Simulation summary

the gas-phase conversion of Hf(NH2)Cl3 to Hf(NH2)2Cl2 via protonolysis by NH3 with release of HCl was studied in r²SCAN-D4//ωB97X-D3(BJ) (remark: the same calculation in ωB97M-V missed its lab check on transition metals' reaction enthalpies), where its ΔH of reaction at 298 K equals 86.4 kJ mol⁻¹.
Within DFT (r2SCAN), an O vacancy with added NH near the interface of amorphous SiO2 on amorphous InGaZnO4 (model 2) (1.3 Å into the amorphous InGaZnO4 from interface 2) (remark: one site in one model; a lower structure may be missing; the passivant doesn't stay bonded at the defect; the defect moves or rebonds away from this site; includes a wider rearrangement of the stack; an unsure charge correction; not checked against measurements) is found to have a reaction energy of passivation referenced to N2 and H2 molecules (exothermic < 0), Fermi level at amorphous InGaZnO4 mid-gap of -0.46 eV and a passivation energy by reaction with NH3 and release of H2, negative if exothermic, Fermi level at midgap of amorphous InGaZnO4 of 0.53 eV.
AlP (F-43m) with Be replacing 1.56% of the Al atoms (3.8×10²⁰ cm⁻³) (periodic array of neutral dopants, at the undoped r2SCAN lattice, no spin-orbit coupling) was studied in TASK on r²SCAN geometries (remark: not checked against measurements), where its number of mobile holes per impurity atom equals 1.
A Co atom (bonded to 3 C and Co, and to Rh of the surface) of intact adsorbed dicobalt hexacarbonyl tert-butylacetylene on pristine rhodium (111) substrate (coverage 1.01 per nm²) was studied in r²SCAN+rVV10 (remark: partly dissociated, with a bond stretched by over 18%; at best metastable, as a reacted form is lower), where its shortest Co-C bond distance equals 1.73 Å, its Co-C bond length (max) equals 1.88 Å, its length of the Co–Co bond equals 2.71 Å, its interatomic distance of the Co-Rh bond (adsorbate to substrate) equals 2.59 Å and its z − z(top heavy atom of the adsorbate-free surface) equals 2.1 Å.